Calculations on monoclinic Nb$_3$S$_5$Te$_3$W (space group #8) with r²SCAN+D3(BJ) (remark: doubtful: it includes the strain energy of another functional's geometry) yield an energy of mixing from W4S5Te3 and Nb4S5Te3 in the Cm structure of 9.614 meV/atom.